Y3CuAl3 in P-1, gallium substituting for aluminum (next to 2 Al), 1 in 12
functional: HSE06
substitutional energy: -0.58 eV

YCu6Ge2 in P4/mmm, gallium substituting for germanium, 1 in 8
functional: HSE06
substitutional energy: 0.02 eV

NbMo3S3Se5 in Cm, bismuth substituting for selenium (site 3 of 5), 1 in 10
functional: r2SCAN+D3(BJ)
substitutional energy: 2.19 eV

Sc3ZnO in P6_3/m, nitrogen substituting for oxygen, 1 in 6
functional: PBEsol
substitutional energy: 2.17 eV

Ba3Ag2 in R-3, Li substituting for Ag, 1 in 12
functional: r²SCAN
substitutional energy: 0.66 eV

La2W2O9 in P-1, S substituting for O (site 7 of 9), 1 in 18
functional: HSE06
substitutional energy: 3.72 eV

Mg2Cd3HgS6 in Cm, Sb substituting for S (next to 3 Cd and 1 Mg), 1 in 18
functional: BEEF-vdW
remark: doubtful: it includes the strain energy of another functional's geometry
substitutional energy: 3.01 eV

ordered BeSe0.5Te0.5 in I-42d, phosphorus substituting for selenium, 1 in 16
functional: SevenNet-l3i5 (machine-learned potential)
substitutional energy: 1.00 eV

thortveitite-type Y2Si2O7, ruthenium substituting for silicon, 1 in 6
functional: PBEsol
substitutional energy: 8.06 eV

In5GaAs3Sb3 in Pmm2, tin substituting for indium (site 5 of 5), 1 in 10
functional: HSE06
remark: doubtful: it includes the strain energy of another functional's geometry
substitutional energy: 0.99 eV

Cu3AsS4 in P-43m, cadmium substituting for copper, 1 in 12
functional: PBEsol
substitutional energy: -0.10 eV

rhombohedral Bi in R-3m, substitutional arsenic, 1 in 32
functional: PBEsol
substitutional energy: 0.17 eV

Cd6S5Se in Pmmm, arsenic substituting for sulfur (site 3 of 3), 1 in 20
functional: r²SCAN
substitutional energy: 2.40 eV

NbReS4 in P-1, vanadium substituting for niobium, 1 in 6
functional: SevenNet-0 (machine-learned potential)
remark: doubtful: it includes the strain energy of another functional's geometry
substitutional energy: 0.14 eV

RuAl2 in I4/mmm, lead substituting for ruthenium, 1 in 16
functional: TM
remark: doubtful: it includes the strain energy of another functional's geometry
substitutional energy: 5.43 eV

ScBi2AlO6 in P2_1/c, cadmium substituting for bismuth, 1 in 8
functional: MACE-MPA-0 (machine-learned potential)
substitutional energy: 0.39 eV